r²SCAN run on CrNi31 (I4/mmm) finished: bulk modulus B0 = 213 GPa
r2SCAN+rVV10 run on yttrium indium antimonide (YIn15Sb16) (Cm, no. 8) finished: ΔEf = -0.22 eV per atom
r²SCAN run on Sc3Ni2 (P-1) finished: degree of current spin polarization (negative when minority-spin dominated) = 0.00 %, minimum plasma energy ħω_p over all directions = 1.61 eV, maximum directional plasma frequency ωp,max = 1.98 eV, resistivity scaling figure of merit ρ0 × λ = 23.9 10⁻¹⁶ Ω m², best-axis ρλ product = 19.2 10⁻¹⁶ Ω m², (ρλ)_max (worst axis) = 29.0 10⁻¹⁶ Ω m²
HSE run on BaSrMgWO6 (F-43m, no. 216) finished: bulk modulus calculated with the HSE06 hybrid functional = 138 GPa, elastic shear modulus μ at the HSE06 level = 85 GPa, HSE06 Young's modulus = 210 GPa